Calculated properties

compound & space group & case & theory & remark & result \\
\hline
Mo(110), with half a layer of O in threefold hollows (2×1) & - & Br atom (bonded to Hf, and to 2 Mo of the surface; one of 2 alike) of intact adsorbed HfBr4, coverage 0.89 per nm² & r²SCAN ΔSCF on r²SCAN+rVV10 geometries & its lab check passed, but had no case like this; partly dissociated, with a bond stretched by over 18% & Br 3d5/2 core-electron binding energy (CEBE) from E_F on a scale anchored to one measured line 68.95 eV \\
an adlayer of SiH3 on Ru(10-11) & - & 0.93 nm² cell & r²SCAN+rVV10//rev-vdW-DF2 & at best metastable in rev-vdW-DF2 & integral formation energy per adsorbate at 1.1 nm⁻², SiH₄(g)/H₂(g) references -2.95 eV; integral formation energy per adsorbate at 2.2 nm⁻², SiH₄(g)/H₂(g) references -2.89 eV; integral formation energy per adsorbate at 3.2 nm⁻², SiH₄(g)/H₂(g) references -2.84 eV; integral formation energy per adsorbate at 4.3 nm⁻², SiH₄(g)/H₂(g) references -2.78 eV; integral formation energy per adsorbate at 5.4 nm⁻², SiH₄(g)/H₂(g) references -2.56 eV; integral formation energy per adsorbate at 6.5 nm⁻², SiH₄(g)/H₂(g) references -2.01 eV \\
gaseous CoCp(CO)2 & - & name: dicarbonyl(cyclopentadienyl)cobalt & r²SCAN-D4//ωB97X-D3(BJ) & the double hybrid and the other functionals disagree & vertical IP 7.57 eV; IP_ad 7.33 eV \\
gas-phase reaction SiF4(NH2Me) → SiF4 + MeNH2 & - & - & a collision-limit estimate on CCSD(T)//PBE0-D3(BJ) & not checked against measurements; at the collision or kT/h limit & upper-bound log10 k(p→∞) at 200 °C, with k in s⁻¹ 13.0; upper-bound log10 k(p→∞) at 300 °C, with k in s⁻¹ 13.1 \\
Ge(100)-(2×1), with one H on each dimer atom & - & reaction Ge-H* + GeCl4 → Ge-GeCl3* + HCl, 1.28 nm² cell & optB88-vdW//r²SCAN+rVV10 & not checked against measurements & ΔE_rxn (separated reactants → separated products) -0.66 eV \\
breaking of the B-N bond in a cluster model of SiBN, B(OH)₂-NHSiH₃, by HF with H₃O⁺ participation in the aqueous phase & - & 3 further explicit waters, etchant at 1 mol/L, its parts already together, associative path & DLPNO-CCSD(T)/CBS//B3LYP-D4 plus ωB97M-V/SMD solvation & this method missed its lab check; the change with temperature is unreliable & log10 of the reaction rate per bond in 1/s from the Eyring equation at 80 °C with the preassociated etchant complex at 1 M 5.7 \\
the reaction AlH(CH3)2* → AlH(CH3)* + CH3* on Al-terminated θ-CuAl2(001) & - & - & rev-vdW-DF2 & this method puts whole depositions too far uphill & ΔE_r (each adsorbed species calculated separately) -0.07 eV \\
the reaction cyclo[CH2CH2CH2CH2CH2CH]* → cyclo[CH2CH2CH2CH2CHCH]* + H* on Cu(111) & - & - & RPBE//rev-vdW-DF2 & - & reaction barrier measured from the adsorbed reactant 0.88 eV \\
gaseous BCl3(AsH3) & - & name: (arsine)trichloroboron & binary-encounter-Bethe (BEB) theory on Hartree-Fock orbitals with an ωB97M-V threshold & not checked against measurements & total electron-impact ionization cross section at 12 eV 0.312 Å²; total electron-impact ionization cross section at 15 eV 2.07 Å²; total electron-impact ionization cross section at 20 eV 5.97 Å²; total electron-impact ionization cross section at 30 eV 11.2 Å²; total electron-impact ionization cross section at 50 eV 15.2 Å²; total electron-impact ionization cross section at 70 eV 15.8 Å² \\
elementary step CH₃CH₂CH₃* → CH₃CHCH₃* + H* at the Ni/Si-terminated (111) surface of NiSi & - & - & harmonic transition-state theory on rev-vdW-DF2 & this method missed its lab check on barriers & log10 of the forward rate coefficient in s⁻¹ at 200 °C 1.5; log10 of the forward rate coefficient in s⁻¹ at 300 °C 3.3; log10 of the forward rate coefficient in s⁻¹ at 400 °C 4.6; base-10 logarithm of the per-site reverse rate constant in s⁻¹ at 300 °C and unit coverages -3.6; reactive sticking coefficient at 300 °C (log10) -9.0 \\
gaseous La(OMe)3⁻ & - & doublet, anion of: trimethoxolanthanum & ωB97X-D3(BJ) & - & Hirshfeld charge on La 0.31 e; Hirshfeld charge per OMe ligand -0.44 e; Hirshfeld spin population ρ_spin(La) 0.95; spin population per OMe ligand (Hirshfeld) 0.02 \\
amorphous multicomponent oxide with In, Ga and Zn cations in a mole ratio of 10:1:1 & - & In atom (bonded to 5 O at 2.00 to 2.17 Å), defect-free, quenched sample 1 & HSE06 on r²SCAN geometries & such values missed their lab check, which had only other elements; a learned potential made the glass; the sign means little, as η is near 1 & ¹¹⁵In nuclear quadrupole coupling constant (C_Q) -209 MHz \\
CoAl (cobalt monoaluminide) & Pm3̄m & boron trapped by the cobalt vacancy, B next to 8 Al and 6 Co & RPBE on rescaled r²SCAN geometries & not checked against measurements; run without spin, though r2SCAN would give the crystal moments & E_b of interstitial B to the vacancy (no ZPE, E_b > 0 for attraction) 1.03 eV; E_b(B–vacancy) for interstitial B (positive = bound, incl. r²SCAN ZPE) 1.13 eV \\
substitutional Sn on an In site near the amorphous HfO₂/amorphous In₂O₃ interface & - & 6.6 Å into the amorphous In2O3 from interface 1 & r2SCAN & one site in one model; shallow levels aren't counted & q for E_VBM ≤ E_F ≤ E_CBM in a-In₂O₃ 1 e \\
Si(110), with one H on each top Si atom, after adsorbing 4.8 H per nm² & - & 1.25 nm² cell & r²SCAN+rVV10 & a rebuilt layer, which a real surface needn't reach & no. of broken back bonds (whole cell) 4 \\
the gas-phase ion-pair formation e⁻ + V(O)Me2 → V(O)Me⁺ + CH3⁻ + e⁻ & - & - & CCSD(T)//ωB97X-D3(BJ) & not checked against measurements; some of this molecule's thresholds have a large triples correction & thermodynamic threshold energy at 0 K 10.26 eV \\
a-Al₂O₃ with a surface OH coverage of 7.2 per nm² & - & reaction O-[C4H12NSi]* + WF6 → O-WF5* + [C4H12NSi]F at a full inhibitor layer of bis(dimethylamino)dimethylsilane (bound by SiMe2(NMe2)2 + H* → SiC4H12N* + C2H7N; 1.8 per nm²), less one molecule per cell,, 1.11 nm² cell & optB88-vdW//r²SCAN+rVV10 & not checked against measurements; one patch of a glass that a learned potential made; other bonds change too; the slab has a lower form & reaction energy from the separated reactants to the adsorbed products -1.34 eV; ΔE_rxn (separated reactants → separated products) -0.50 eV \\
decomposition of Al(CH₃CH(CH₂)CH₃)2Cl* to Al(CH₃CH(CH₂)CH₃)Cl* and CH₃CH(CH₂)CH₃* on the Al/Ir-terminated (110) surface of IrAl & - & - & optB88-vdW//rev-vdW-DF2 & the same calculation in rev-vdW-DF2 missed its lab check & transition-state level on the energy profile, with the gas-phase reactant as zero -1.68 eV \\
the gas-phase ion-pair formation e⁻ + Ru(CO)3(py) → Ru(CO)3⁻ + pyridine⁺ + e⁻ & - & py: pyridine & B2GP-PLYP-D3(BJ)//ωB97X-D3(BJ) & not checked against measurements & thermodynamic threshold energy at 0 K 8.97 eV \\
adsorbate-free Rh (111) facet & - & Cl atom (in ClMoO2; bonded to Mo) of the adsorbed product of the step MoO2Cl2 → MoO2Cl* + Cl*, coverage 1.01 per nm² & PBEsol ΔSCF on r²SCAN+rVV10 geometries & not checked against measurements; the product may have lower forms & Cl 2p3/2 core-electron binding energy shift (ΔCEBE) relative to Cl bound to Mo in an isolated MoO₂Cl₂ molecule once the adsorbate-free substrate's work function is added -2.87 eV \\
outward diffusion of N at the Ir(111) surface & - & 1.7 N atoms/nm², from its most stable site up to 2.15 Å deep to that on the surface & RPBE on rescaled rev-vdW-DF2 geometries & - & E_a (overall, without ZPE) 0.07 eV \\
clean NiAl(110) & - & surface Ni atom (bonded to 6 Al and 4 Ni, and to Se of the adsorbate; level with the adsorbate-free surface's top heavy atom) beside intact adsorbed H2Se, coverage 1.08 per nm² & r²SCAN on r²SCAN+rVV10 geometries & at best metastable, as a reacted form is lower & initial-state Bader charge of Ni (no core hole) -1.32 e; QTAIM charge of Ni in the presence of the core hole, including the hole's charge -0.54 e \\
W substituting for Mo at the (112)[1-10] symmetric tilt grain boundary in C11b MoSi2 & - & 1.22 solute atoms per nm² & RPBE & not checked against measurements; the solute's site lies off the boundary plane & E_seg (best site, relative to the matching site in bulk MoSi₂, negative if bound) -0.03 eV \\
a-SiO₂ with a surface OH coverage of 4.1 per nm² & - & butyl(dimethylamino)dimethylsilane adsorbed, 1.45 nm² cell & transition-state theory on rev-vdW-DF2//r²SCAN+rVV10 & not checked against measurements; one patch of a glass that a learned potential made; the slab has a lower form & Arrhenius activation energy for molecular desorption (250 °C) 1.10 eV; log10 of the rate coefficient for molecular desorption in s⁻¹ at 150 °C 6.5; log10 of the rate coefficient for molecular desorption in s⁻¹ at 250 °C 9.0; log10 of the rate coefficient for molecular desorption in s⁻¹ at 350 °C 10.7; log10 of the rate coefficient for molecular desorption in s⁻¹ at 450 °C 11.9 \\